| crystal | space group | system | method | atomic volume [A^3/atom] |
|---|---|---|---|---|
| BrClCuLi4N | Imm2 | - | SCAN+rVV10 | 16.0 |
| Al4GaN5 | I-4 | under 2.5 GPa pressure | DFT-r2SCAN | 10.5 |
| Al4S4IClBr2 | P1 | - | rVV10 | 27.0 |
| GeSi2 | I41/amd | +2% axial strain in the [100] direction | GFN1-xTB (tight binding) | 23.0 |
| Mo2SSe2Te3W | Cm | +3% equibiaxial strain in (001) | BEEF-vdW | 25.8 |
| Br4CrRb2 | I4/mmm | - | DFT-PBEsol | 32.4 |
| BIn4Sb5 | Imm2 | +0.5% equibiaxial strain in (001) | DFT-HSE06 | 31.2 |
| Sr2SnPbSi | Pm | - | DFT-HSE06 | 31.4 |